First-principles data

When Al$_{3}$YN$_{4}$ in P$\bar{4}$3m is calculated with rVV10, the hole effective mass (harmonic mean over directions) is 1.562 mₑ.